Calculated properties

Q: What does r2SCAN+rVV10 give for the etch step (*Si)2(*SiH)SiF + HF(g) + H2O(g) → (*Si)2SiF2 + *SiH2 + H2O(g) (HF breaking the Si-Si dimer bond, with H2O as the proton's relay; biaxially strained by +2%) on H/Si(100)-(2×1) with H-Si-Si-H dimers (1.23 nm² surface cell)?
A: The Δμ per cell along the outward normal (final minus initial surface, any gaseous product removed) is -0.01 e Å.